Simulation summary

orthorhombic Ni₂FeHf₃ (space group Cmmm, #65)
functional: r²SCAN
Fe spin moment magnitude (with SOC): 1.55 μ_B
total spin moment M_spin with spin–orbit coupling (SOC): 1.47 μB per formula unit

Co2HfSi (space group Fm-3m)
functional: r²SCAN
Co spin moment magnitude (with SOC): 1.18 μ_B
total spin moment M_spin with spin–orbit coupling (SOC): 2.00 μB per formula unit

trigonal PuScKBr₆ (space group P3̄1c, #163)
functional: r2SCAN+U
Sc spin moment magnitude (with SOC): 0.28 μ_B
Pu spin moment magnitude (with SOC): 5.15 μ_B
total spin moment M_spin with spin–orbit coupling (SOC): 5.86 μB per formula unit

RbPuRuO6 (space group Imma)
functional: r²SCAN
Pu spin moment magnitude (with SOC): 1.89 μ_B
Ru spin moment magnitude (with SOC): 1.16 μ_B
total spin moment M_spin with spin–orbit coupling (SOC): 1.91 μB per formula unit